Simulation summary

Crystal & Space group & Theory & Remark & Energy of mixing ΔE$_{mix}$ (reference states: Hg$_{2}$SSe and Cd$_{2}$SSe, both in space group R3m) [meV atom⁻¹] \\
\hline
HgCd$_{5}$S$_{3}$Se$_{3}$ & Cm, #8 & HSE06 & doubtful: it includes the strain energy of another functional's geometry & 3.793 \\
Hg$_{5}$CdS$_{3}$Se$_{3}$ & Cm, #8 & r2SCAN & - & 5.249 \\